Computed values

AlInMgSe3S in P1; HSE03; computed band gap: 2.73 eV
HfZnIn2N4 in Pm; SCAN+rVV10; computed band gap: 0.87 eV
AuZrGe2 in P4/nmm, on the lattice of ZrCuGe2; MACE-MPA-0 (machine-learned potential) (remark: without LO-TO splitting); top optical phonon: 260 cm⁻¹
LaAgTe2 in P-421m; hybrid DFT (HSE06); hole mass (harmonic mean over directions): 0.502 m_e
BaSrZnP2 in Cmc21; B1WC; computed band gap: 1.41 eV
CdHg2ZnTe4 in Cm; MACE-MPA-0 (machine-learned potential); shear modulus (Hill average): 14.71 GPa; Young's modulus (Hill average): 38.91 GPa; Poisson's ratio (Hill average): 0.322; longitudinal speed of sound in a polycrystal: 2.947 km/s; transverse speed of sound in a polycrystal: 1.510 km/s; elastic Debye temperature: 153.9 K
ordered MgSnP1.5As0.5 in C2; PBEsol+D3(BJ); bulk modulus: 63 GPa
Al4PtSi in R-3m; DFT (PBEsol); energy of formation: -0.45 eV per atom
Sn2Co2Ni in P3m1; hybrid DFT (HSE06); lowest optical phonon at the zone centre (negative if imaginary): 83.90 cm⁻¹
AgCuMgSnTe4 in I-4, +1% uniaxial strain along [001]; GW (G₀W₀@HSE06); computed band gap: 0.88 eV
BiCu3Se4 in C2/m; DFT (r2SCAN); density of states within about 0.2 eV of the Fermi level: 0.400 states/eV per atom
ordered Mg0.75Zn0.25O in Pmmm, +2.4% biaxial strain in the (001) plane; DFT (r2SCAN); computed band gap: 3.56 eV